Calculated properties

r2SCAN+rVV10 with HSE06 band edges gives the RuIn3 (100) (P42/mnm)/BiVO4 (010) (C2/c) heterojunction an E_v(RuIn3) - E_v(BiVO4) of 2.40 eV and an E_c(RuIn3) - E_c(BiVO4) of -0.175 eV.
r2SCAN+rVV10 gives Co (111) (Fm-3m)/HgCdTe2 (100) (P-4m2) [zincblende (110)] a d_min (film–substrate) of 2.48 angstrom and an interface dipole barrier of 0.758 eV.